formula & space group & case & functional & remark & electronic density of states near the Fermi level (within about 0.2 eV) [states/eV per atom] \\
\hline
(001) TiW2 surface & I4/mmm & 9.5 Å film & r2SCAN+SOC & - & 1.399 \\
(110) Pt3AuZn2 surface & P4/mmm & 6.0 Å film & r2SCAN meta-GGA & doubtful & 0.374 \\